Calculated properties

Q: What does mBEEF give for Ag₂HgGeS₄ [No. 121] (-3% biaxial strain in the (001) plane, other dimensions held)?
A: The calculated smallest direct gap is 0.863 eV.

Task: estimate the r2SCAN result for VNbWC₃ [No. 107] (+1% uniaxial strain along [100]).
Answer: density of states within about 0.2 eV of the Fermi level 0.460 states/eV per atom, energy relative to the unstrained cell 1.516 meV/atom and uniaxial stress, positive in tension 4.691 GPa

Q: What does MACE-MPA-0 (machine-learned potential) give for Sc₂NiAl [No. 123]?
A: The bulk modulus is 76 GPa.

Task: estimate the HSE06 result for La₂PdIrIn₄ [No. 38].
Answer: calculated band gap 0.00 eV

Task: estimate the AM05 result for MgAg₂SnSe₄ [No. 121] (remark: doubtful: the gap is so narrow that the bands may be crossed or inverted).
Answer: calculated smallest direct gap 0.089 eV

Task: estimate the HSE06 result for SrPt2Ag3 [P6/mmm].
Answer: calculated band gap 0.00 eV

Task: estimate the sX-LDA result for NbSi [No. 225] (remark: doubtful: it includes the strain energy of another functional's geometry).
Answer: energy relative to the Cmcm structure 367.3 meV/atom

Q: What does r2SCAN+SOC give for Au₂InSnBiSb [No. 115]?
A: The density of states within about 0.4 eV of the Fermi level is 0.408 states/eV per atom and the energy of mixing from Au2InSn2Sb and Au2InBi2Sb in the P-4m2 structure is -7.578 meV/atom.